DFT results

With DFT (r2SCAN), we obtain for Co2O3 (space group Pbcn, no. 60) a shear strain at maximum shear stress of 20 % and an ideal shear strength on the (001) plane along the a axis of 22.5 GPa.
With DFT (r2SCAN), we obtain for La4Ni3O10 (space group I4/mmm) a shear strain at maximum shear stress of 18 % and an ideal shear strength on the (001) plane along the a axis of 13.0 GPa.